DFT results

RPBE//r2SCAN+rVV10 gives the reaction O-SiH3* + H2O2 → O-SiH2(OOH)* + H2 (co-reactant's ligand exchange; following O-H* + SiH3(NiPr2) → O-SiH3* + HNiPr2; the grafted Si is bonded to one O of the surface) on hydroxylated α-cristobalite SiO₂(101) with 4.9 single silanols per nm² (lateral cell area of 1.63 nm²) (remark: r2SCAN+rVV10 missed its lab check on barriers; a lower path may exist) an activation barrier (from the adsorbed state) of 1.45 eV, a transition-state energy (relative to the separated reactants) of 1.11 eV and a reverse barrier (from the adsorbed products) of 1.66 eV. HSE06-D3(BJ)//r2SCAN+rVV10 gives the reaction BCl* → B* + Cl* (decomposition of an adsorbed fragment; the group's Cl moves to a surface Si atom that is two bonds from its site) bridging the two atoms of one dimer (Si and Si) on Si(001) 2×1 surface without co-adsorbates (lateral cell area of 2.36 nm²) (remark: r2SCAN+rVV10 missed its lab check on barriers) an activation barrier of 1.22 eV and a reverse barrier of 0.66 eV.